Calculated properties

r2SCAN+rVV10 run on Si(100)-(2×1), with one H on each dimer atom, reaction Si-H* + V(NMe2)4 → Si-V(NMe2)3* + HNMe2 (ligand exchange on a hydrogen-ended surface), 1.18 nm² cell finished: d(H–N) at the TS (bond formed) = 1.36 Å, d(V–Si) at the TS (bond formed) = 4.36 Å, R(Si-H) in the transition-state geometry, bond broken = 1.79 Å, R(V-N) in the transition-state geometry, bond broken = 1.98 Å, minimum possible magnitude of the imaginary frequency at the saddle point = 936 cm⁻¹
r2SCAN+rVV10 run on α-cristobalite SiO2(101) with 4.9 single silanols per nm², reaction O-H* + [Cu(iPr-amd)]2 → O-Cu2(iPr-amd)* + HiPr-amd (first ligand exchange; iPr-amd = N,N'-diisopropylacetamidinato), 1.63 nm² cell finished: TS bond length of the new H-N bond = 1.07 Å, TS bond length of the new Cu-O bond = 2.09 Å, saddle-point distance R(O···H) of the bond broken in the reaction = 1.58 Å, Cu-N distance at the transition state (a bond that the reaction breaks, shortest of 3) = 1.94 Å, Cu-N distance at the transition state (a bond that the reaction breaks, longest of 3) = 3.04 Å, lower limit on ν_i of the TS imaginary mode = 677 cm⁻¹